{"compound": "VMo4Si3", "system": "(101) film, about 11 Å thick (on the ordered crystal's own axes), with Nb for the outermost Mo", "method": "GGA-PBEsol", "N(E) within ~0.2 eV of E_F [states/eV per atom]": 0.821}
{"compound": "HfSc4N5 (010) surface", "space_group": "Immm", "system": "t_film = 8.9 Å", "method": "r²SCAN", "N(E) within ~0.2 eV of E_F [states/eV per atom]": 0.143}
{"compound": "Sc2Ti2Sn2N", "space_group": "I4/mmm", "system": "(001) surface, 22.1 Å film", "method": "HSE", "N(E) within ~0.2 eV of E_F [states/eV per atom]": 0.481}
{"compound": "TcCs2Br4I2 (100) surface", "space_group": "I4/mmm", "system": "t_film = 3.9 Å", "method": "HISS", "N(E) within ~0.2 eV of E_F [states/eV per atom]": 0.625}
{"compound": "FeLiN (100) surface", "space_group": "Pmn21", "system": "t_film = 7.1 Å", "method": "LDA", "N(E) within ~0.2 eV of E_F [states/eV per atom]": 0.531, "spin polarisation of the electronic states near the Fermi level [%]": -45.02, "highest spin moment of any atom [μ_B]": 1.968}
{"compound": "InAuHf (001) surface", "space_group": "Cmcm", "system": "t_film = 5.1 Å", "method": "GGA-PBEsol", "N(E) within ~0.2 eV of E_F [states/eV per atom]": 0.785}
{"compound": "Ir2BaBAs (100) surface", "space_group": "I4mm", "system": "t_film = 11.9 Å", "method": "GGA-PBEsol", "N(E) within ~0.2 eV of E_F [states/eV per atom]": 0.385}
{"compound": "Rh2UGe2 (100) surface", "space_group": "P4/nmm", "system": "t_film = 8.3 Å", "method": "rVV10", "remark": "not the ground state", "N(E) within ~0.2 eV of E_F [states/eV per atom]": 1.179, "spin polarisation of the electronic states near the Fermi level [%]": 53.77, "highest spin moment of any atom [μ_B]": 1.822}
{"compound": "BiInSc4N2 (11-20) surface", "space_group": "P-6m2", "system": "t_film = 6.6 Å", "method": "GGA-PBEsol", "N(E) within ~0.2 eV of E_F [states/eV per atom]": 0.784}
{"compound": "Ag3Ti2 (100) surface", "space_group": "P4/nmm", "system": "t_film = 8.3 Å", "method": "r²SCAN", "N(E) within ~0.2 eV of E_F [states/eV per atom]": 0.696, "spin polarisation of the electronic states near the Fermi level [%]": 10.84, "highest spin moment of any atom [μ_B]": 1.622}
{"compound": "MgZn2-type Tc2Sc (10-10) surface", "system": "t_film = 13.5 Å", "method": "HSE", "N(E) within ~0.2 eV of E_F [states/eV per atom]": 0.620}
{"compound": "SnNb4C2S (11-20) surface", "space_group": "P-6m2", "system": "t_film = 4.9 Å", "method": "r2SCAN+SOC", "N(E) within ~0.2 eV of E_F [states/eV per atom]": 0.528}